Task: estimate the DD-PBE0 on HSE06 geometries result for the Ca_Si defect in 4H-silicon carbide (4H polytype, charge 0, spin 1, on the quasi-cubic site of Si, about Cs symmetry, nucleus: C with 4 Si at 1.87 to 1.90 Å, 2.78 Å from the atom with the most spin, mean of 2 alike).
Answer: A_iso(¹³C) 8.12 MHz, ¹³C anisotropic hyperfine parameter b (A∥ = a + 2b) 2.87 MHz and spin density integrated over the atom's Voronoi cell 0.051 electrons

Q: What does PBEsol on HSE06 geometries give for Al on C's site next to O on C's site in C (Fd-3m) (charge -2, spin 1/2, about C1 symmetry, nucleus: C with 4 C at 1.53 to 1.55 Å, 2.33 Å from the atom with the most spin)?
A: The A_iso(¹³C) is 21.3 MHz, the ¹³C anisotropic hyperfine parameter b (A∥ = a + 2b) is 1.72 MHz and the spin density integrated over the atom's Voronoi cell is 0.018 electrons.